a-InGaO (In:Ga = 3:1), Ga atom (with a share of the trapped electrons; neighbours O at 1.94 and 1.94 Å; H at 1.76 Å; nearest metal In at 2.77 Å; 1.76 Å from the defect) at an O vacancy holding one H (charge -1; as H on metal; the missing O was bonded to 3 In and 1 Ga; nearest metals In at 2.1 Å, Ga at 2.2 Å, In at 2.5 Å, In at 2.7 Å and In at 3.7 Å) by HSE06 ΔSCF on r2SCAN geometries (remark: not checked against measurements; a learned potential made the glass; it may ionize in a larger cell; metals trap two of the electrons, and in HSE06 such forms are almost never as stable as charge +1; without the cell's charged background, about 0.2 eV higher per unit of positive charge) → core-level Ga 2p binding-energy shift (relative to its element's mean in the defect-free film) -0.63 eV
isolated slab with 5 metal-atom layers built from bulk P21/c Hf0.5Zr0.5O2 in the (111) orientation, alternating Hf and Zr planes, 2×1 supercell, clean surfaces by PBEsol on r2SCAN+rVV10 geometries (remark: not checked against measurements) → surface energy (mean of both faces) 1.34 J/m², energy relative to the bulk monoclinic (P21/c) phase 409.6 meV per cation, magnitude of the difference between its faces' vacuum levels 0.00 eV
β-Si3N4(0001) (NH2: 6.0 nm⁻², NH: 6.0 nm⁻²), band of the C-C stretch of CH bonded to two C and Hf (the higher in wavenumber of 2 such; 2 modes per cell) at the reacting site after the step N-H* + HfCp(NMe2)3 → N-Hf(C5H5)(NMe2)2* + HNMe2, cell area 1.5 nm² by r2SCAN+rVV10 (remark: such values missed their lab check in r2SCAN+rVV10; the product may have lower forms) → harmonic wavenumber (intensity-weighted mean) 1392 cm-1, harmonic wavenumber with D in place of H 1365 cm-1
amorphous InGaZnO4 of low density (5.24 g/cm³), O atom (bonded to 3 In; 4.00 Å from the defect) at interstitial H (charge +1; as a hydroxyl; nearest metals Ga at 2.5 Å, Zn at 2.5 Å, Zn at 2.9 Å, In at 3.1 Å and In at 3.4 Å) by r2SCAN (remark: not checked against measurements; a learned potential made the glass; without the cell's charged background, about 0.2 eV higher per unit of positive charge; with the core hole its sign may differ) → initial-state O 1s binding-energy shift (relative to its element's mean in the defect-free film) -0.50 eV, initial-state O 1s binding-energy shift (relative to the same atom without the defect) -0.01 eV
LiSr2Ge3 in Fddd, crystal structure from r²SCAN, cell edges a, b, c in order of increasing length by r2SCAN with spin–orbit coupling (remark: its Fermi surface is small, so slight doping could change this greatly) → product ρλ of resistivity and mean free path (constant mean free path, along a) 212 ×10⁻¹⁶ Ω m², product ρλ of resistivity and mean free path (constant mean free path, along b) 113 ×10⁻¹⁶ Ω m², product ρλ of resistivity and mean free path (constant mean free path, along c) 257 ×10⁻¹⁶ Ω m², product ρλ of resistivity and mean free path (constant mean free path, from the conductivity's mean over directions) 172 ×10⁻¹⁶ Ω m²
bare Ru(0001), intact adsorbed TaCl5, coverage 0.99 per nm² by r2SCAN on r2SCAN+rVV10 geometries → work function with the adsorbate 5.42 eV
reaction SnCl2I(g) → SnCl2(g) + I(g) by PBE0-D3(BJ)//ωB97X-D3(BJ) (remark: not checked against measurements) → bond dissociation energy at 0 K 0.90 eV
Si, pair made of the Fe interstitial and the H interstitial (Fe(i)–H(i)), charge 0, spin 3/2, about Cs symmetry, nucleus: Si with 4 Si at 2.34 to 2.42 Å and 1 Fe at 2.49 Å, 2.49 Å from the atom with the most spin by HSE06 (remark: the isotropic part lacks core polarization) → principal ²⁹Si hyperfine value (smallest in size) 3.37 MHz, principal ²⁹Si hyperfine value (middle in size) 3.72 MHz, principal ²⁹Si hyperfine value (largest in size) 6.72 MHz
the reaction Al(CH3)* + H* → Al* + CH4* on Al/Rh-terminated RhAl(110) by optB88-vdW//rev-vdW-DF2 (remark: this method puts whole depositions too far uphill) → reaction energy (each species adsorbed separately) 0.66 eV
TiN(111) with a complete O monolayer at the would-be N positions and 1/3 ML of H bound to O, C atom (bonded to 3 H and Al; one of 2 alike) of intact adsorbed AlMe2Cl, adsorbate coverage of 1.08 per nm² by r2SCAN+rVV10 (remark: an idealized termination) → bond length C-H 1.10 Å, bond length C-Al 1.97 Å, height above the adsorbate-free surface's top heavy atom 2.6 Å
Cu_i in a-C:H with 36 at.% H, charge state 0, averaged over the lowest-energy site in each cell by r2SCAN+rVV10 on r2SCAN geometries (remark: not checked against measurements; the glass is a bond-switching model; the glass settled further in some cells) → solution energy (against bulk Cu) 1.62 eV, solution energy (against a free Cu atom) -2.52 eV
RuCp2 adsorbed on bare Ti(0001), coverage 0.84 per nm², reacted: split into RuC10H8 (on Ti) and 2 × H (on Ti), 1 Ru-C and 2 C-H bonds opened by vdW-DF2 (remark: the same calculation in r2SCAN+rVV10 missed its lab check; other products may be lower) → reactive adsorption energy from the gas (negative if exothermic) -4.21 eV
baddeleyite-type HfO2, pair made of an O-site vacancy and the H interstitial (V(O)–H(i)), charge -2, at a 4-fold site of O, C1 symmetry, local vibrational mode: the highest of 3 by RPBE at r2SCAN's lattice → harmonic wavenumber 1488 cm-1
clean Cu(111), surface Cu atom (bonded to 9 Cu, and to F of the adsorbate; 0.1 Å above the adsorbate-free surface's top heavy atom; one of 3 alike) beside intact adsorbed GeF4, adsorbate coverage of 1.14 per nm² by r2SCAN on r2SCAN+rVV10 geometries (remark: at best metastable, as a reacted form is lower) → Bader charge of Cu (ground state) 0.22 e, Bader charge of Cu (with the core hole, counting its charge) 0.72 e
clean Co(0001), S atom (in C4H9S; bonded to C, and to 3 Co of the surface) of reacted BuSH (split into C4H9S (on Co) and H (on Co)), adsorbate coverage of 1.19 per nm² by PBEsol ΔSCF on r2SCAN+rVV10 geometries (remark: its lab check passed, but had no case like this; other products may be lower) → core-level S 2p3/2 binding energy (from the Fermi level, calibrated to one measured line) 162.21 eV
NMe3 adsorbed on Mo(110), with half a layer of O in threefold hollows (2×1), undissociated, 0.89 molecules/nm² by r2SCAN+rVV10 (remark: not checked against measurements) → adsorption energy (negative if bound) -1.07 eV
the reaction CH3CH(CH3)NC(CH3)NC(CH3)CH3* → CH3CH(CH3)NC(CH3)NC(CH2)CH3* + H* on Co/Si-terminated CoSi(100) by RPBE//rev-vdW-DF2 → activation barrier from the adsorbed reactant 0.28 eV, energy of the transition state relative to the gas-phase reactant -0.33 eV
O2 adsorbed on Si-terminated MnP-type RhSi(011) (axes b < a < c) by RPBE//rev-vdW-DF2 (remark: the same calculation in rev-vdW-DF2 missed its lab check) → adsorption energy (negative if bound) -1.65 eV, formation energy (against H2O(g) and H2(g)) 3.07 eV
reaction Ta((CH3)3CN)(N(CH3)2)3* → Ta(CH3C(CH2)(CH3)N)(N(CH3)2)3* + H* on Al-terminated Al3Ta(110) by r2SCAN+rVV10//rev-vdW-DF2 (remark: the same calculation in rev-vdW-DF2 missed its lab check) → activation barrier from the adsorbed reactant 1.39 eV, energy of the transition state relative to the gas-phase reactant -1.41 eV
NiCl2(10-14) with one added NiCl2 unit, reaction Ni* + 2 Cl* + 2 PMe3(g) → NiCl2(PMe3)2(g) at the added Ni atom (originally bonded to 4 Cl), 1.44 nm² surface cell by rev-vdW-DF2//r2SCAN+rVV10 (remark: not checked against measurements; another spin state is close in energy) → overall reaction energy per atom removed -2.42 eV
LuAlB4 in Cmmm, crystal structure from r2SCAN, cell edges c, a, b in order of increasing length by PBEsol → ballistic conductance per area (across the (111) plane) 0.443 ×10¹⁵ S/m²
added Al atom in a-AlN, net charge 0, mean of the cells by r2SCAN+rVV10 on r2SCAN geometries (remark: not checked against measurements; a learned potential made the glass; charge or spin leaves the guest in some cells; an electronic state is unsure; a lower path may be missing) → barrier to migrate 10 Å from its lowest site 3.50 eV
Ni substituting for Si at the coincidence interface of Pnma NiSi(010) with Ta-terminated WC-type TaN(0001), substituting on the most open Si site, one antisite atom per 1.42 nm², matched at 5:19 surface cells, rotated by 7.4°, TaN strained by 3.5% and -3% by r2SCAN (remark: not checked against measurements; an idealized interface, with no sites tried inside the TaN) → segregation energy from a substitutional site in bulk NiSi (negative if bound) -1.62 eV
the gas-phase reaction ZrCl4 + HF → ZrFCl3 + HCl by transition-state theory on ωB97M(2)//PBE0-D3(BJ) (remark: not checked against measurements; the reactants first form a complex; the barrier from the reactants' complex may be much higher) → log10 of the rate per molecule in s⁻¹ under 100 Pa of the co-reactant (200 °C) 3.1, log10 of the rate per molecule in s⁻¹ under 100 Pa of the co-reactant (300 °C) 3.2, log10 of the rate per molecule in s⁻¹ under 100 Pa of the co-reactant (400 °C) 3.2